DFT results

compound	space group	system	functional	remark	result	experiment
monoclinic TlGeI2Br	Pc, No. 7	-	hybrid DFT (HSE06)	-	calculated least direct gap 1.43 eV	-
tetragonal Ca(SCN)2	P-42_1m, No. 113	gap: HSE06, wavelength: 546, thickness: 500	r2SCAN with independent particles and HSE06's gap	-	electronic permittivity by independent particles 3.88	-
monoclinic MgV2O6	C2, No. 5	-	r2SCAN+rVV10	-	energy of formation -2.62 eV per atom	MgV2O6 (C2/m): formation enthalpy -2208.3 kJ/mol (298 K)
CaThSbAs	R3m	-	hybrid DFT (HSE06)	-	calculated band gap 0.32 eV	-
BaSn	Cmcm	-	DFT (r2SCAN)	-	net moment 0.00 μB per atom	-
trigonal YInSb2O8	P-31m, No. 162	-	a calculation of effective masses (r2SCAN on HSE06's structure, without spin-orbit coupling)	-	distance from the holes' edge to the other spin's 0.00 eV	-
rhombohedral Cs3Au3Sb2	R-3m, No. 166	-	DD-r2SCANH with spin-orbit coupling	-	excess of the least direct gap over the band gap by DD-r2SCANH 0.22 eV	-
monoclinic NaTl4	C2/m, No. 12	-	DFT (r2SCAN)	-	highest vibration at Γ, without the longitudinal shift 112 cm⁻¹; lowest optical vibration 19 cm⁻¹; frequency of Na in step with its own copies 96 cm⁻¹	-
MgCdZnP2	P2/m	-	DFT (r2SCAN)	without LO-TO splitting	top optical phonon 316 cm⁻¹	-
orthorhombic InSeBr	Pmmn, No. 59	-	HSE06+D3	-	energy of formation -0.76 eV per atom	-
rhombohedral Tl4CaF6	R-3c, No. 167	-	hybrid DFT (HSE06)	-	calculated band gap 4.30 eV	-
triclinic KBP2O7	P-1, No. 2	-	r2SCAN+rVV10	without LO-TO splitting	top optical phonon 1328 cm⁻¹	-
Li4Ni3Zn3	R3m	-	PBEsol, quasi-harmonic to first order	-	mean linear thermal expansion at 300 K by PBEsol 20.2 10⁻⁶/K; mean Grüneisen parameter at 300 K by PBEsol 1.55	-
AlNbO3	P-6m2	-	DFT (r2SCAN)	-	volume 10.2 Å³ per atom	-
NiPdH2	P4/mmm	-	DFT (r2SCAN)	-	volume 7.5 Å³ per atom	-
triclinic Li3CoF5	P-1, No. 2	-	r2SCAN+U	-	density 3.28 g/cm³; energy above competing phases 40 meV/atom	-
trigonal Ca6N3H2I	P-3m1, No. 164	-	r2SCAN+rVV10	-	density 3.17 g/cm³; energy above competing phases 17 meV/atom; cohesive energy 3.93 eV/atom	-
orthorhombic Ag2ZnTeI2	Pmn2_1, No. 31	-	DD-RSH-CAM with spin-orbit coupling	-	calculated excess of the least direct gap over the band gap by DD-RSH-CAM 0.00 eV	-
orthorhombic PdSiS	Pca2_1, No. 29	-	DFT (r2SCAN)	-	electronic permittivity 17.41; lowest optical vibration 131 cm⁻¹; highest vibration at Γ, with the longitudinal shift 476 cm⁻¹; largest principal refractive index 4.27; mean Born charge of Pd -1.55 e	-
cubic Rb2PbSnBr6	Fm-3m, No. 225	-	r2SCAN+rVV10	-	hole mass in the heaviest direction 0.11 mₑ; holes' distance to the next band at their edge 2.55 eV; electrons' least distance to the next band, among the states near their edge 0.00 eV; holes' least distance to the next band, among the states near their edge 2.45 eV; distance from the electrons' edge to the other spin's 0.00 eV; distance from the holes' edge to the other spin's 0.00 eV	-
cubic AcAs	Fm-3m, No. 225	-	r2SCAN+rVV10	-	calculated band gap 0.29 eV	-
rhombohedral YZnPO	R-3m, No. 166	-	DFT (r2SCAN)	-	energy of formation -2.09 eV per atom	-
orthorhombic LuAcS3	Pnma, No. 62	-	hybrid DFT (HSE06)	-	calculated least direct gap 1.51 eV	-
brucite Mg(OH)2	-	-	r2SCAN+rVV10	-	density-of-states mass of the electrons 0.45 mₑ; electron mass in the lightest direction 0.44 mₑ; electron mass in the heaviest direction 0.50 mₑ; electrons' distance to the next band at their edge 3.90 eV; density-of-states mass of the holes 7.39 mₑ; hole mass in the lightest direction 3.57 mₑ	-